DFT results

harmonic transition-state theory on RPBE//rev-vdW-DF2 run on MoO2(C2H5)F* → MoO2(C2H4)F* + H* on Mo(110) finished: log₁₀ of the forward rate constant kf (s⁻¹) at 200 °C = 6.3, log₁₀ of the forward rate constant kf (s⁻¹) at 300 °C = 7.4, log₁₀ of the forward rate constant kf (s⁻¹) at 400 °C = 8.2, log10 of the backward rate constant in site⁻¹ s⁻¹ at 300 °C and unit coverages = 2.3
harmonic transition-state theory on r²SCAN+rVV10//rev-vdW-DF2 run on the reaction RuF2* + H* → RuF* + HF* on Ru(0001) (remark: the same calculation in rev-vdW-DF2 missed its lab check on barriers; a lower path, on which other bonds change too, may exist) finished: log10 of the forward rate constant in s⁻¹ at 200 °C, per site at unit coverages = 0.6, log10 of the forward rate constant in s⁻¹ at 300 °C, per site at unit coverages = 2.9, log10 of the forward rate constant in s⁻¹ at 400 °C, per site at unit coverages = 4.6